Simulation summary

CdI2-type PtSe2 by PBE+D3(BJ) -> lowest optical phonon at the zone centre (negative if imaginary) 159.4 cm⁻¹